DFT results

monoclinic Sc$_{2}$TiNbO$_{7}$ [Cm] / r2SCAN meta-GGA / mean distance d$_{avg}$ of the 5 nearest atoms from the Ti site: 1.950 Å